r2SCAN meta-GGA predicts that a (001)-oriented Ca7PbCu8O16 surface in P4/mmm has an ionization energy of 2.4 eV.